Calculated properties

## spinel hafnium(IV) nitride
DFT-LDA results
remark: doubtful
directionally averaged hole effective mass (harmonic mean): 0.633 mₑ

## Hf2Ta3WC6 (C2)
DFT (PBE) results
calculated E_gap: 0.00 eV